Simulation summary

compound & case & functional & remark & piezoelectric stress coefficient e33 [C m⁻²] & piezoelectric stress coefficient e31 [C m⁻²] & piezoelectric stress coefficient e32 [C m⁻²] & piezoelectric stress coefficient e15 [C m⁻²] & piezoelectric stress coefficient e24 [C m⁻²] \\
\hline
FE o-phase ZrO2 (Pca2_1) containing clusters of adjacent substitutional Y atoms (12.5% of cations) and compensating O vacancies (3.12% of O sites) & zero external stress, Zr28Y4O62 periodic cell, one domain, index 1 for the long axis and 3 for the polar axis, pointing along P relative to fluorite & r2SCAN+rVV10 & not checked against measurements; the polar phase is strongly distorted & -0.19 & -0.26 & -0.98 & 0.18 & 0.86 \\